With LAK on r²SCAN geometries, we obtain for a Ga atom (with a share of the trapped electrons; neighbours O at 1.86, 1.93 and 1.97 Å; nearest metal In at 2.60 Å; 2.41 Å from the defect) at an O vacancy holding one H (charge -1; as H on metal; the missing O was bonded to 1 In, 1 Ga and 2 Zn; nearest metals Ga at 1.9 Å, Zn at 2.1 Å, In at 2.3 Å, Ga at 2.4 Å and Zn at 2.5 Å) in a-InGaZnO4 (cooling rate 270 K/ps) (remark: such values missed their lab check; a learned potential made the glass; metals trap two of the electrons, and in HSE06 such forms are almost never as stable as charge +1) a ⁷¹Ga QCC (C_Q) of -20.5 MHz and an EFG asymmetry parameter η of 0.60.

Calculations on a Ga atom (bonded to 4 O; 2.93 Å from the defect) at an O vacancy holding one H (charge +1; as H on metal; the missing O was bonded to 3 Ga; nearest metals Ga at 1.7 Å, Ga at 2.0 Å, Ga at 2.0 Å, Ga at 2.9 Å and Ga at 3.1 Å) in amorphous form of Ga2O3 with HSE06 on r²SCAN geometries (remark: such values missed their lab check; a learned potential made the glass) yield a ⁷¹Ga QCC (C_Q) of 27.4 MHz.

Calculations on a Ga atom (bonded to 4 O; to 5 O without the defect; 3.23 Å from the defect) at an O vacancy (charge +2; the missing O was bonded to 1 In, 1 Ga and 1 Zn; nearest metals In at 2.4 Å, Zn at 2.4 Å, Ga at 3.2 Å, Ga at 3.3 Å and In at 3.4 Å) in amorphous indium gallium zinc oxide with an atomic ratio of In:Ga:Zn = 1:3:2 with LAK on r²SCAN geometries (remark: such values missed their lab check; a learned potential made the glass; includes a lasting rearrangement of the glass) yield a ⁷¹Ga QCC (C_Q) of 15.8 MHz.